First-principles data

According to RPBE, diffusion of the Al self-interstitial along the coincidence interface of RhAl(110) with O-terminated α-quartz SiO2(0001) (10:6 supercell match, relative rotation 0°, with the strain (0.9% and -1.1%) applied to SiO2) (remark: the same calculation in r2SCAN missed its lab check; an idealized interface) has an E_segr vs the same defect in bulk RhAl (<0 = bound) of -9.16 eV.
According to RPBE, diffusion of the pair of substitutional S and a vacancy on Rh sites along the Σ3 (111)[1-10] symmetric tilt grain boundary in CsCl-type RhAl (remark: not checked against measurements) has an E_segr vs the same defect in bulk RhAl (<0 = bound) of -1.74 eV.